Simulation summary

a Si dangling bond (backed by two C and one N) near the interface of nitrided SiO2 on 4H-SiC(11-20), 0.6 Å into the 4H-SiC from interface 1, total charge 0, reaction: Si• + H2 → Si-H + H
functional: r2SCAN + harmonic transition-state theory
remark: one path at one site in one model; a doubtful saddle; no saddle lies above both ends; only H's modes are counted; no tunnelling; the same calculation in HSE06 missed its lab check
ratio of forward rate constants for H and D, k_f(H)/k_f(D), at 125 °C: 2.8
ratio of forward rate constants for H and D, k_f(H)/k_f(D), at 400 °C: 1.9